Simulation summary

Within TASK, substitutional S on the O site near the interface of amorphous HfO<sub>2</sub> on monolayer WS<sub>2</sub> (a-HfO<sub>2</sub> side, 1.3 Å from interface 1, site with 3 Hf nearest neighbors) (remark: one site in one model; a metastable level in HSE06; the same calculation in HSE06 missed its lab check) is found to have a trap level E<sub>t</sub>(+1/0) measured from E<sub>V</sub> of the WS<sub>2</sub> monolayer of 0.11 eV.